DFT results

Formula, Case, Method, Al-O distance (bond that the reaction forms) [Å], Al-O Mayer bond order (bond that the reaction forms)
the transition state of the gas-phase ligand exchange Ir(acac)(cod) + Al(CH3)2Cl → Ir(cod)Cl + Al(acac)(CH3)2, "singlet path, step 2 of 2; acac: acetylacetonate, cod: 1,5-cyclooctadiene", ωB97X-D3(BJ), 1.85, 0.81